Calculated properties

Calculations on Ni (Fm-3m) (in tension along [211], other stresses relaxed) with DFT (PBEsol) yield a length of the most stretched Ni–Ni bond at 0% tensile strain of 2.450 Å, a length of the most stretched Ni–Ni bond at 1% tensile strain of 2.467 Å, a length of the most stretched Ni–Ni bond at 2.5% tensile strain of 2.492 Å, a length of the most stretched Ni–Ni bond at 5% tensile strain of 2.534 Å and a length of the most stretched Ni–Ni bond at 7.5% tensile strain of 2.578 Å.
With harmonic transition-state theory on r2SCAN+rVV10//rev-vdW-DF2, we obtain for the reaction CH2CH(CH2)O* → CH2CH(CH)O* + H* on Pt(111) (remark: the same calculation in rev-vdW-DF2 missed its lab check on barriers) a log₁₀ of the forward rate constant kf (s⁻¹) at 200 °C of 3.6, a log₁₀ of the forward rate constant kf (s⁻¹) at 300 °C of 5.3, a log₁₀ of the forward rate constant kf (s⁻¹) at 400 °C of 6.5 and a log10 of the reverse rate constant in s⁻¹ at 300 °C, per site at unit coverages of 7.9.
With RPBE//rev-vdW-DF2, we obtain for the reaction HCOOH* → HCO* + OH* on Ru(10-15) precovered with 1.8 acac per nm² (1.69 nm² cell, acac: acetylacetonate) (remark: not checked against measurements) a ΔEr (each adsorbed species calculated separately) of -1.00 eV.
Calculations on the band of the Si-O stretch of O bonded to Hf and Si (one mode per cell) at the reacting site before the step O-H* + O-HfCl3* → (O)2HfCl2* + HCl (earlier: HfCl4 binds at O-H and loses Cl as HCl) on amorphous SiO2 surface with 4.1 OH groups per nm² (1.5 nm² supercell) with rev-vdW-DF2 (remark: one small patch, and a learned potential made the glass) yield an average length of the stretching bonds of 1.599 Å.
Calculations on an ordered monolayer of C6H6O (R-OH → RO* + H*, R = phenyl, H* on a surface anion) on pristine (1-102) face of the α polymorph of Al2O3 with optB88-vdW on rev-vdW-DF2 geometries (remark: not checked against measurements; a small difference, which magnifies errors) yield a reaction energy per additional molecule as coverage goes from 2.74 to 4.11 nm⁻² (negative if favourable) of -2.3 eV.
With rev-vdW-DF2, we obtain for Ti(CH3)Cl3 adsorbed on Al-terminated γ-TiAl(110) precovered with 17.5 Al per nm² (1.37 nm² surface supercell) a q_ads (Bader) of -0.26 e, an adsorption-induced work function shift Δφ of -0.15 eV and a highest harmonic vibrational frequency of the adsorbate of 3021 1/cm.
Calculations on an N dangling bond (backed by two Si) with added CH3 near the interface of nitrided SiO2 on Si(001) (d_int = 2.0 Å (in a-SiO2, from interface #2)) with HSE06 hybrid DFT (remark: one site in one model) yield a net spin magnetic moment in charge state 0 of 0.00 μ_B.
Calculations on a surface Ti atom (bonded to 8 Si, and to 2 C of the adsorbate; level with the adsorbate-free surface's top heavy atom) beside intact adsorbed C2H2 on bare C54-TiSi2(001) (coverage 0.64 per nm²) with PBEsol ΔSCF on r2SCAN+rVV10 geometries (remark: its lab check passed, but had no case like this; the thin slab distorts; the surface is metastable, as it has a lower form) yield a Ti 2p3/2 binding energy shift relative to the substrate peak of 0.32 eV.
Calculations on gaseous YCl3(PMe3) (name: trichloro(trimethylphosphine)yttrium) with G0W0@ωB97X-D3(BJ)//ωB97X-D3(BJ) (remark: not checked against measurements) yield an ionisation energy of occupied level 1, counted from the highest, degenerate levels grouped of 10.4 eV, an ionisation energy of occupied level 2, counted from the highest, degenerate levels grouped of 10.9 eV, an ionisation energy of occupied level 3, counted from the highest, degenerate levels grouped of 11.2 eV, an ionisation energy of occupied level 4, counted from the highest, degenerate levels grouped of 11.7 eV, an ionisation energy of occupied level 5, counted from the highest, degenerate levels grouped of 12.2 eV and an ionisation energy of occupied level 6, counted from the highest, degenerate levels grouped of 13.0 eV.
Calculations on a H interstitial defect neighboring a P vacancy in gallium(III) phosphide (charge -1, spin 1/2, about Cs symmetry, nucleus: P with 4 Ga at 2.35 to 2.39 Å, 2.39 Å from the atom with the most spin, mean of 2 alike) with r2SCAN on HSE06 geometries (remark: the isotropic part lacks core polarization) yield an isotropic hfcc a(³¹P) of 107 MHz and an axial hyperfine parameter b of phosphorus-31 (with A∥ = a + 2b) of 14.0 MHz.
Calculations on gaseous InMe2(CF3) (name: dimethyl(trifluoromethyl)indium) with binary-encounter-Bethe (BEB) theory on G0W0 levels//ωB97X-D3(BJ) (remark: not checked against measurements) yield a total ionisation cross section σ_ion for 100 eV electrons of 15.5 Å², a total ionisation cross section σ_ion for 200 eV electrons of 13.3 Å², a total ionisation cross section σ_ion for 500 eV electrons of 8.43 Å² and a total ionisation cross section σ_ion for 1000 eV electrons of 5.28 Å².
Calculations on Bi on Si's site next to Zn on Si's site in diamond cubic Si (Fd-3m) (in its lowest form at each charge) with HSE06 hybrid DFT yield a relaxation volume in charge state 0 of 17.1 Å3, a min. slope of formation energy vs. (001) biaxial tensile strain across orientational variants of the defect, charge 0 of -142 meV/%, a maximum dE_f/dε over defect orientations for biaxial tensile strain in the (001) plane, charge state 0 of -126 meV/%, a lowest slope of formation energy vs. tensile strain among defect orientations, uniaxial stress along [110], charge 0 of -96 meV/% and a strain sensitivity of the defect formation energy under [110] uniaxial tensile stress, signed maximum over orientations (q = 0) of -38 meV/%.
Calculations on Y-doped tetragonal HfO2 (P42/nmc, 12.5% cation substitution, 3.12% of O sites vacant for charge compensation) with dopants sequentially filling adjacent cation planes perpendicular to the b axis of the polar phase (Hf28Y4O62 supercell, zero stress) with DFT-LDA (remark: the tetragonal cell is distorted, and is tetragonal only on average) yield a smallest pseudocubic lattice constant of 5.058 Å, an intermediate pseudo-cubic cell parameter of 5.065 Å and a longest edge of the pseudocubic cell of 5.080 Å.
With r2SCAN meta-GGA, we obtain for C on O's site in HfO2 (Pca21) (on the O site with 3 Hf neighbours at a mean 2.10 Å, net spin 0 μB at charge 0 and 1 μB at charge -1, in a metastable form at charge -1) a configuration coordinate displacement ΔQ for the 0/-1 transition of 5.76 amu^½ Å and a ΔR_max between charge states 0 and -1 of 0.61 Å.
With PBEsol ΔSCF on r2SCAN+rVV10 geometries, we obtain for a surface In atom (bonded to 3 P, and to N of the adsorbate; 2.4 Å below the adsorbate-free surface's top heavy atom) beside reacted NF3 (split into N (on In and P), 2 × F (on P) and F (on In)) on pristine InP (110) facet (adsorbed at an areal density of 0.68/nm²) (remark: its lab check passed, but had no case like this; other products may be lower) an In 3d5/2 binding energy shift relative to the substrate peak of 0.19 eV.
Calculations on an O atom (bonded to 1 In, 2 Ga and 1 Zn; 3.26 Å from the defect) at an O vacancy (charge +2; the missing O was bonded to 2 In, 1 Ga and 1 Zn; nearest metals In at 2.4 Å, In at 2.5 Å, Ga at 2.6 Å, Zn at 2.9 Å and Zn at 3.0 Å) in amorphous oxide with a metal composition of In:Ga:Zn = 3:2:1 with r2SCAN meta-GGA (remark: such values missed their lab check; a learned potential made the glass) yield a C_Q (e²qQ/h) of ¹⁷O of 2.13 MHz and a ηQ of 0.66.
Calculations on dissolved Pt in molybdenum monophosphide (P-6m2) (chemical-potential range limited by precipitation of the pure elements or by vacancies forming spontaneously, without other compounds as competing phases) with optB86b-vdW on r2SCAN geometries (remark: the same calculation in r2SCAN missed its lab check) yield an equilibrium Ea for P-vacancy-assisted diffusion from the ground-state site, Mo-rich of 3.32 eV and an activation energy for P-vacancy-mediated diffusion at equilibrium under P-rich conditions, referenced to the most stable site of 6.95 eV.
With LAK on r2SCAN geometries, we obtain for a Ga atom (bonded to 4 O; to 5 O without the defect; 2.13 Å from the defect) at interstitial H (charge -1; as a hydroxyl; nearest metals Ga at 2.1 Å, Ga at 2.3 Å, In at 2.4 Å, Zn at 2.7 Å and Zn at 3.2 Å) in amorphous oxide with a metal composition of In:Ga:Zn = 2:3:1 (remark: such values missed their lab check; a learned potential made the glass; the structure isn't a minimum in HSE06; metals trap two of the electrons, and in HSE06 such forms are almost never as stable as charge +1) a C_Q(⁷¹Ga) of 23.6 MHz.
Calculations on H2(ads) → 2 H(ads) on Al/Ir-terminated IrAl(110), CH3 precoverage 8.8 nm⁻² (1.02 nm² surface supercell) with rev-vdW-DF2 (remark: not checked against measurements) yield a ΔEr (each adsorbed species calculated separately) of -0.66 eV.
With r2SCAN+rVV10, we obtain for P-doped rutile TiO2 (4 P on Ti sites and 1 Ti vacancy per 16 formula units) (lowest-energy config. found, stress σ = 0, s.g. P1) (remark: not checked against measurements; the rutile cell can't hold a distortion that may lower it) a mean titanium–ligand distance of 1.917 Å, a d_min of Ti bonds of 1.738 Å, an effective co-ordination number of titanium of 5.1, a Δr_max(Ti) from the ideal site of 0.54 Å, a mean phosphorus–ligand distance of 1.542 Å and a d_min of P bonds of 1.513 Å.
With PBEsol on rescaled r2SCAN geometries, we obtain for O trapped at a vacancy of Mo in MoSi2 (I4/mmm) (O next to 3 Si) (remark: not checked against measurements) an Eb of interstitial O to the vacancy (no ZPE, Eb > 0 for attraction) of 3.11 eV and an Eb(O–vacancy) for interstitial O (positive = bound, incl. r²SCAN ZPE) of 3.12 eV.
Calculations on an N(Si)2 dangling-bond defect near the interfaces of Si3N4 with the polar faces of Al0.25Ga0.75N (2.4 Å into the amorphous Si3N4 from interface 2, the N face, (000-1), of Al0.25Ga0.75N against Si3N4, total charge 0, reaction: N-H + H′2 → N-H′ + HH′) with r2SCAN+rVV10 (remark: one path at one site in one model; an end point may not be fully relaxed; the path dips below its end; not checked against measurements) yield a reaction energy (negative = exothermic) of 0.00 eV.
Calculations on the reaction H2(g) + CH3* → H* + CH4(g) (exchange with a surface group; the molecule's H atom bonds to the surface group's C atom, and the rest of the molecule stays on the surface) at a surface Ga atom at the trench's edge on β2(2×4) reconstruction of otherwise bare GaAs(001) (co-adsorbed H on an adjacent As, slab supercell with 2.55 nm² surface area per side) with rev-vdW-DF2//r2SCAN+rVV10 (remark: not checked against measurements) yield an Ea from the adsorbed state of 1.46 eV, a transition state energy with respect to the isolated reactants of 1.40 eV, an Eb,rev referenced to the adsorbed products of 1.38 eV and a ΔE‡_overall, largest rise from any state to a subsequent one, desorption step included of 1.46 eV.
With ωB97X-D3(BJ), we obtain for the reactant complex of the gas-phase insertion SiCl(CH3)3 + GeH2 → CH3GeH2SiCl(CH3)CH3 (singlet) a molar entropy at 298 K and 1 bar referenced to the isolated reactants of -130.7 J/(mol K), an internuclear distance R(Cl–Ge) of the additional bond between the two reactant fragments of 2.62 Å, a Cl-Ge MBO (additional reactant–reactant bond) of 0.32 and an overall charge on the first reactant's atoms by Hirshfeld (stockholder) partitioning of 0.19 e.